DFT results

- (2×1) Ge(100) with one hydrogen atom chemisorbed on each atom of the surface dimers, etch step (*Ge)2GeF2 + HF(g) + HF(g) → (*Ge)GeF3 + *GeH + HF(g) (HF breaking the Ge-Ge back bond, with a second HF as the proton's relay; once the site has reacted with 1 HF), in-plane cell area of 1.28 nm²: r2SCAN+rVV10 Ge-F distance at the transition state (a bond that the reaction forms) 2.93 Å, F-H distance at the transition state (a bond that the reaction forms) 1.47 Å, Ge-H distance at the transition state (a bond that the reaction forms) 1.82 Å, transition-state F-H bond length, shorter of the two bonds broken 0.97 Å, F-H bond length at the saddle point, longer of two broken bonds 1.57 Å, scissile Ge–Ge bond length in the transition-state geometry 2.94 Å